DFT results

(111)-oriented Sn2Sc6O surface (Fm-3m), 20.5 Å film / LDA / electronic density of states near the Fermi level (within about 0.2 eV): 1.293 states/eV per atom
B2 RhGa (Pm-3m) / r2SCAN / electronic density of states near the Fermi level (within about 0.2 eV): 0.384 states/eV per atom / average Fermi velocity: 4.770 10⁵ m/s
ReMoS3Se (Cm), 2D sheet, 2 layers / r²SCAN+D3(BJ) / electronic density of states near the Fermi level (within about 0.2 eV): 0.482 states/eV per atom
MoAs2 (C2/m), (110) surface, 6.1 Å film / HSE06 / electronic density of states near the Fermi level (within about 0.2 eV): 0.456 states/eV per atom
SnPd5 (C2/m) / r²SCAN+SOC / electronic density of states near the Fermi level (within about 0.2 eV): 0.613 states/eV per atom
CrAl8 (I4/mmm), (001) surface, 5.9 Å film / r²SCAN+rVV10 / electronic density of states near the Fermi level (within about 0.2 eV): 0.532 states/eV per atom / spin polarization near EF: -3.49 % / largest local spin magnetic moment μ_spin: 3.772 Bohr magnetons
Al4CuPdY2 (Amm2) / r2SCAN / electronic density of states near the Fermi level (within about 0.2 eV): 0.269 states/eV per atom
AgYMg2, (110) thin film, about 7 Å thick, with Hg for the outermost Mg / PBEsol / electronic density of states near the Fermi level (within about 0.2 eV): 0.771 states/eV per atom
(10-11)-oriented Zn6Mg6Ca surface (P6/mmm), 8.4 Å film / PBEsol (remark: doubtful) / electronic density of states near the Fermi level (within about 0.2 eV): 0.417 states/eV per atom
Y5Zn (P4/mmm), (101) surface, 10.2 Å film / WC / electronic density of states near the Fermi level (within about 0.2 eV): 1.528 states/eV per atom
(100)-oriented InMg5 surface (Amm2), 4.8 Å film / r2SCAN (remark: doubtful) / electronic density of states near the Fermi level (within about 0.2 eV): 0.600 states/eV per atom
GdB2 (gadolinium diboride) (P6/mmm), (11-20) slab, 4.9 Å film / PBEsol / electronic density of states near the Fermi level (within about 0.2 eV): 0.686 states/eV per atom / spin polarization near EF: -1.73 % / largest local spin magnetic moment μ_spin: 6.988 Bohr magnetons